Calculated properties

We ran r2SCAN+U on ZnNiO2 [P4/mmm] and found that its ΔH_f is -1.42 eV atom⁻¹.

We ran DFT-PBEsol on Pd8SiS [P-4] and found that its ΔH_f is -0.35 eV atom⁻¹.